{"compound": "PbS2", "space_group": "I4/mcm", "method": "rev-vdW-DF2", "magnetic moment [μ_B/atom]": 0.00}
{"compound": "Zr20PbBiSb12N2", "space_group": "P31m", "method": "r2SCAN", "formation enthalpy [eV per atom]": -0.82}
{"compound": "KTl2In3Te2Se4", "space_group": "I4/mcm", "system": "(101) surface", "method": "r2SCAN+rVV10", "surface energy [J/m^2]": 0.40}
{"compound": "AgCu2TaTe4", "space_group": "P-42m", "system": "interstitial H", "method": "r2SCAN+rVV10, against HSE06's band edges", "donor transition level below the conduction band minimum [eV]": 1.27, "acceptor transition level relative to the valence band maximum [eV]": 0.84, "deepest defect level measured from the nearest band edge [eV]": 0.83, "E_f(H_i⁺, E_F = E_VBM) [eV]": 1.40}
{"compound": "SbB3Se6", "space_group": "P-1", "method": "G0W0 with spin-orbit coupling", "computed energy gap [eV]": 3.17}
{"compound": "CsTa26Nb4S4", "space_group": "P4/mmm", "method": "r2SCAN", "area-averaged γ of the equilibrium crystal shape (ECS) [J/m^2]": 0.63, "fraction of the Wulff shape covered by the predominant {hkl} family [%]": 80, "Wulff shape flatness": 7.21, "Wulff shape elongation": 1, "Wadell sphericity of the Wulff polyhedron": 0.52, "energy of formation of a 5 nm nanocrystal [eV per atom]": -0.126}
{"compound": "Ga3SnTe4", "space_group": "C2/m", "method": "r2SCAN+rVV10", "density ρ [g/cm3]": 5.41, "formation energy with respect to competing phases [meV/atom]": 33, "E_coh [eV per atom]": 3.17}
{"compound": "KW3Te3", "space_group": "R-3", "system": "(3-1-21) surface plane", "method": "r2SCAN+rVV10", "work function Φ [eV]": 4.48}